{"formula": "rocksalt ZrN", "case": "sheared by +6.75% between the [001] and [110] axes", "xc": "r2SCAN meta-GGA", "N(E) within ~0.2 eV of EF [states/eV per atom]": 0.310, "Fermi velocity averaged over the Fermi surface [10⁵ m/s]": 10.38, "stress in shear [GPa]": 8.403}